First-principles data

ZrMoN2 [P-3m1] | GGA-PBEsol | isotropic shear modulus μ (Hill approximation) 192.6 GPa | Young's modulus (Voigt–Reuss–Hill average) 477.0 GPa | elastic constant C11 478.2 GPa | elastic constant C12 180.6 GPa | elastic constant C13 186.3 GPa | elastic constant C33 713.6 GPa
GeSi2 [I-4m2] | r²SCAN | isotropic shear modulus μ (Hill approximation) 66.48 GPa | Young's modulus (Voigt–Reuss–Hill average) 159.4 GPa | elastic constant C11 185.1 GPa | elastic constant C12 25.47 GPa | elastic constant C13 54.61 GPa
ordered Cd0.5Zn0.5Te [P3m1] | Stillinger-Weber (force field) | isotropic shear modulus μ (Hill approximation) 20.41 GPa | Young's modulus (Voigt–Reuss–Hill average) 53.70 GPa | elastic constant C11 83.27 GPa | elastic constant C12 37.09 GPa | elastic constant C13 30.84 GPa | elastic constant C33 73.93 GPa
Ru3Co2Ni [P4/mmm] | SevenNet-l3i5 (machine-learned potential) | isotropic shear modulus μ (Hill approximation) 57.81 GPa | Young's modulus (Voigt–Reuss–Hill average) 159.7 GPa | elastic constant C11 221.3 GPa | elastic constant C12 214.0 GPa | elastic constant C13 257.9 GPa | elastic constant C33 374.5 GPa
ordered Cd0.25Zn0.75S [P-43m] | MACE-MPA-0+D3(BJ) (machine-learned potential) | isotropic shear modulus μ (Hill approximation) 24.80 GPa | Young's modulus (Voigt–Reuss–Hill average) 66.80 GPa | elastic constant C11 89.60 GPa | elastic constant C12 64.14 GPa | elastic constant C44 38.68 GPa
Y2InN3 [P-3m1], lattice fixed to that of Sc2InN3 | GGA-PBEsol | isotropic shear modulus μ (Hill approximation) 152.4 GPa | Young's modulus (Voigt–Reuss–Hill average) 396.2 GPa | elastic constant C11 546.4 GPa | elastic constant C12 221.0 GPa | elastic constant C13 239.1 GPa
Mn2NiLiSb2 [R3m] | PET-OMat-S (machine-learned potential) | isotropic shear modulus μ (Hill approximation) 30.06 GPa | Young's modulus (Voigt–Reuss–Hill average) 78.76 GPa | elastic constant C11 114.5 GPa | elastic constant C12 52.35 GPa | elastic constant C13 42.21 GPa | elastic constant C33 119.7 GPa
rock salt aluminum nitride | PW91 | isotropic shear modulus μ (Hill approximation) 215.6 GPa | Young's modulus (Voigt–Reuss–Hill average) 503.7 GPa | energy relative to zinc blende 160.8 meV/atom | Poisson's ratio (Hill) 0.168 | longitudinal sound speed in the polycrystalline material 11.56 km s⁻¹; vs observed: AlN (P63mc): shear modulus 131 GPa (ceramic, average over several tests, plate impact tests), Young's modulus 300 GPa (ceramic, 95% purity, zero open porosity), Poisson's ratio 0.24 (ceramic, substrate material); AlN (wurtzite, P63mc): longitudinal speed of sound 11354 m/s
ordered In0.5Al0.5Sb [R3m], lattice fixed to that of GaAlSb2 | GGA-PBE | isotropic shear modulus μ (Hill approximation) 23.71 GPa | Young's modulus (Voigt–Reuss–Hill average) 63.42 GPa | elastic constant C11 101.7 GPa | elastic constant C12 48.88 GPa | elastic constant C13 44.08 GPa
CuGaSn2O6 [R3] | SevenNet-0 (machine-learned potential) | isotropic shear modulus μ (Hill approximation) 48.85 GPa | Young's modulus (Voigt–Reuss–Hill average) 131.6 GPa | elastic constant C11 262.5 GPa | elastic constant C12 141.2 GPa | elastic constant C13 89.31 GPa | elastic constant C33 173.3 GPa
CoPdCu [P-3m1] | EAM (force field) | isotropic shear modulus μ (Hill approximation) 47.37 GPa | Young's modulus (Voigt–Reuss–Hill average) 128.9 GPa | elastic constant C11 238.2 GPa | elastic constant C12 121.9 GPa | elastic constant C13 103.5 GPa | elastic constant C33 252.8 GPa
MnHgSSe [R3m] | PET-OMat-S (machine-learned potential) (remark: not the ground state) | isotropic shear modulus μ (Hill approximation) 13.24 GPa | Young's modulus (Voigt–Reuss–Hill average) 36.38 GPa | elastic constant C11 69.78 GPa | elastic constant C12 39.22 GPa | elastic constant C13 35.09 GPa | elastic constant C33 75.30 GPa